Calculated properties

monoclinic RuFeIr₃ (space group C2/m), (001) surface, film 10.2 angstroms in thickness by r²SCAN (remark: doubtful: it includes the strain energy of another functional's geometry) -> surface energy 3.0 J/m²
orthorhombic TiVO₄ (space group Imm2), (010) surface, film 3.8 angstroms in thickness by r²SCAN (remark: doubtful) -> surface energy 0.6 J/m²
tetragonal Tl₂HgSiTe₄ (space group I4̄2m), (001) surface, film 7.0 angstroms in thickness by LDA (remark: doubtful: it includes the strain energy of another functional's geometry) -> surface energy 0.7 J/m²
TiNbCN (space group I41md), (110) surface, 4.6 Å film by HSE06 (remark: doubtful: it includes the strain energy of another functional's geometry) -> surface energy 3.3 J/m²
tetragonal ScRhAu₂ (space group I4/mmm), (100) surface, film 5.8 angstroms in thickness by r²SCAN -> surface energy 1.8 J/m²
tetragonal HfPtNiZn (space group I4̄m2), (100) surface, film 7.9 angstroms in thickness by PET-OMat-S (machine-learned potential) -> surface energy 1.7 J/m²
orthorhombic Ti₅WGe₂Si₂ (space group Cmmm), (100) surface, film 7.1 angstroms in thickness by PET-OMAD-S (machine-learned potential) -> surface energy 2.0 J/m²
monoclinic Rb₂CaBr₄ (space group C2/m), (100) surface, film 12.2 angstroms in thickness by r²SCAN -> surface energy 0.2 J/m²